Relaxed structures from a DFT study of the reaction AlI3* → AlI2* + I* on Al-terminated γ-TiAl(110) precovered with 17.5 F per nm²

They can include metastable forms and reference structures, such as a clean host or a free molecule. Learned potentials proposed many of the starting structures, and made any amorphous part.

A slab (Al48F24Ti36), relaxed in rev-vdW-DF2 with the first 48 atoms held:
108
Lattice="12.1905 0 0 -4.0635 11.2331 0 0 0 27.5" pbc="T T F"
Al 0 1.404 6
Al 4.064 1.404 6
Al 8.127 1.404 6
Al 0 4.212 6
Al 4.064 4.212 6
Al 8.127 4.212 6
Al 0 7.021 6
Al 4.064 7.021 6
Al 8.127 7.021 6
Al 0 9.829 6
Al 4.064 9.829 6
Al 8.127 9.829 6
Ti 2.032 0 7.404
Ti 6.095 0 7.404
Ti 10.159 0 7.404
Ti 2.032 2.808 7.404
Ti 6.095 2.808 7.404
Ti 10.159 2.808 7.404
Ti -2.032 5.617 7.404
Ti 2.032 5.617 7.404
Ti 6.095 5.617 7.404
Ti -2.032 8.425 7.404
Ti 2.032 8.425 7.404
Ti 6.095 8.425 7.404
Al 0 1.404 8.808
Al 4.064 1.404 8.808
Al 8.127 1.404 8.808
Al 0 4.212 8.808
Al 4.064 4.212 8.808
Al 8.127 4.212 8.808
Al 0 7.021 8.808
Al 4.064 7.021 8.808
Al 8.127 7.021 8.808
Al 0 9.829 8.808
Al 4.064 9.829 8.808
Al 8.127 9.829 8.808
Ti 2.032 0 10.212
Ti 6.095 0 10.212
Ti 10.159 0 10.212
Ti 2.032 2.808 10.212
Ti 6.095 2.808 10.212
Ti 10.159 2.808 10.212
Ti -2.032 5.617 10.212
Ti 2.032 5.617 10.212
Ti 6.095 5.617 10.212
Ti -2.032 8.425 10.212
Ti 2.032 8.425 10.212
Ti 6.095 8.425 10.212
Al 0.004 1.39 11.582
Al 4.051 1.371 11.636
Al 8.166 1.422 11.613
Al 0.012 4.25 11.642
Al 4.051 4.219 11.601
Al 4.098 7.024 11.582
Al 8.098 6.999 11.619
Al 4.094 9.847 11.606
Al 8.088 9.825 11.586
Al 8.106 4.183 11.685
Al 0.004 7.042 11.651
Al 0.007 9.823 11.691
Ti 6.183 0.034 12.939
Ti 2.009 2.822 12.855
Ti 10.262 2.751 12.926
Ti 10.093 5.615 12.913
Ti 2.116 5.675 12.933
Ti -2.184 8.45 12.933
Ti -2.141 11.194 12.917
Ti 2.184 8.418 12.955
Ti 6.086 8.423 13.014
Ti 5.859 2.827 13.081
Ti 6.084 5.611 13.063
Ti 6.129 11.222 13.082
Al -0.052 7.078 14.424
Al 0.143 9.861 14.433
F 2.171 1.412 14.518
F 6.878 1.358 14.492
Al 0.059 4.198 14.545
F 1.921 4.214 14.55
F 10.382 4.277 14.575
F -1.888 7.032 14.566
F 2.647 7.034 14.586
F -2.566 9.831 14.575
F 1.983 9.862 14.609
Al 4.001 1.548 14.667
Al 8.685 1.316 15.054
Al 7.364 4.327 15.094
Al 4.49 6.96 15.111
Al 7.78 9.868 15.099
Al 11.427 1.388 15.173
Al 7.274 7.023 15.169
Al 4.726 4.035 15.269
Al 5.011 9.842 15.266
F 0.118 5.701 15.629
F 0.011 8.47 15.645
F 8.309 2.966 15.737
F -0.027 11.215 15.663
F 0.064 2.906 15.823
F 3.909 5.457 16.038
F 8.238 5.655 15.977
F 8.275 8.306 15.966
F 4.028 8.509 16.008
F 0.221 0.146 16.054
F 3.788 2.703 16.129
F 4.054 11.153 16.116
F 10.111 1.486 16.379
F 5.947 6.965 16.397
F 6.366 9.826 16.442
F 6.118 4.041 16.454
